Calculated properties

## PtFe6MnN2 (space group I4/mmm)
r²SCAN results
atomic volume: 11.3 Å^3/atom